DFT results

According to LDA, zirconium diselenide (R-3m) (external pressure of 3 GPa) has an average volume per atom of 23 A^3/atom.
At the LDA level, B4Al2PSb5 (P3m1) shows an average volume per atom of 19 A^3/atom.
At the rVV10 level, SmYO2Br2 (Imma) (-1% biaxial strain in the (001) plane) shows an average volume per atom of 21 A^3/atom.
According to PBEsol, ordered InP0.2As0.2Sb0.6 (R3m) has an average volume per atom of 31 A^3/atom.